Calculated properties

ScZr₅N₆ [No. 12] by SevenNet-l3i5 (machine-learned potential) -> mean atomic volume 12 A^3/atom
KNaTl₂Cl₈ [No. 82] by PET-OMAD-S (machine-learned potential) -> mean atomic volume 28 A^3/atom
InAlTe3 [P21/c] by PBEsol -> mean atomic volume 33 A^3/atom
Ba₂LaO₃ [No. 12] by MACE-MPA-0 (machine-learned potential) -> mean atomic volume 21 A^3/atom
Ti₂Ru₃Ni₂Al₃ [No. 12] by r²SCAN+rVV10 -> mean atomic volume 13 A^3/atom
PdAgBr₆ [No. 12] by rev-vdW-DF2 -> mean atomic volume 28 A^3/atom
Co₂Pd₃Ni [No. 156] by r2SCAN -> mean atomic volume 13 A^3/atom
Hf₆HgBiPb [No. 174] by PET-OMAD-S (machine-learned potential) -> mean atomic volume 22 A^3/atom